H at the asymmetric 52.2° grain boundary (3 -4 0)/(2 -11 10) (Σ75) in fcc Rh, lowest arrangement found, 3.69 solute atoms per nm² / r2SCAN meta-GGA (remark: not checked against measurements) / E_seg relative to the most stable site in bulk Rh, averaged per solute atom (negative if bound) -0.39 eV